compound & symmetry & experiment & theory & remark & formation energy [eV/atom] \\
\hline
Hf$_{4}$Pt$_{4}$AlInSb$_{2}$ & I$\bar{4}$, No. 82 & - & OFR2 & - & -1.02 \\
TiNi$_{2}$Si$_{3}$ & I4/mmm, No. 139 & - & LDA & doubtful: it includes the strain energy of another functional's geometry & -0.61 \\
K$_{2}$NbCl$_{2}$Br$_{4}$ & C2/m, No. 12 & - & r²SCAN & - & -1.68 \\
AgHg2GaS2Se2 & Cm & - & LDA & doubtful: it includes the strain energy of another functional's geometry & -0.29 \\
AlGaSSe2 & Cc & - & PET-OMAD-S (machine-learned potential) & - & -0.73 \\
W$_{3}$VSe$_{8}$ & P$\bar{6}$m2, No. 187 & - & HSE06 & doubtful: it includes the strain energy of another functional's geometry & -0.68 \\
Mg$_{2}$CdS$_{2}$Te & Cmc2$_{1}$, No. 36 & - & PET-OMat-S (machine-learned potential) & - & -1.02 \\
TaGeW$_{2}$Si$_{2}$ & Amm2, No. 38 & - & optB88-vdW & doubtful: it includes the strain energy of another functional's geometry & 0.27 \\
Sr$_{2}$Pt$_{3}$AuPb$_{4}$ & P$\bar{4}$m2, No. 115 & - & LDA & doubtful: it includes the strain energy of another functional's geometry & -0.41 \\
TaV$_{2}$C$_{2}$ & R$\bar{3}$m, No. 166 & - & PET-MAD-S 1.6 (machine-learned potential) & - & -0.64 \\
VW$_{4}$Ge$_{3}$ & I4/mcm, No. 140 & - & PBEsol & - & -0.02 \\
MgTaBi & P4/nmm & - & PET-OMat-S (machine-learned potential) & - & 0.08 \\
ZnZr4In5 & P4/mmm & - & PET-OMAD-S (machine-learned potential) & - & -0.26 \\
TaWCo6 & Pmm2 & - & PET-OMat-S (machine-learned potential) & - & -0.13 \\
Ca4Zr3O10 & I4/mmm & - & LDA & doubtful: it includes the strain energy of another functional's geometry & -3.57 \\
As$_{2}$Te$_{3}$ & C2/m, No. 12 & As2Te3 (monoclinic, C2/m): formation enthalpy -37.7 kJ/mol (298.15 K) & LDA & doubtful: a label or description may not fit the structure that was computed & -0.01 \\
La$_{2}$Ir$_{3}$RhGe$_{4}$ & P$\bar{4}$m2, No. 115 & - & LDA & - & -0.84 \\
1T-PtS2 & P-3m1 & formation enthalpy -109 kJ/mol (trigonal) & vdW-DF-cx & - & -0.64 \\
Ti$_{2}$GeN & R$\bar{3}$m, No. 166 & - & rev-vdW-DF2 & doubtful: it includes the strain energy of another functional's geometry & -1.24 \\
Nb3Ir2 & P4/mmm & - & PET-OMAD-S (machine-learned potential) & - & -0.37 \\
PbSnCdSe3 & I4mm & - & PET-OMAD-S (machine-learned potential) & - & -0.47 \\
YZn$_{2}$Al & P6$_{3}$/mmc, No. 194 & - & BLYP & - & -0.41 \\
Rb$_{2}$CdPbTe$_{4}$ & I$\bar{4}$2m, No. 121 & - & r²SCAN & - & -0.74 \\
LaAlSi$_{2}$ & P$\bar{3}$m1, No. 164 & - & PBEsol & - & -0.55 \\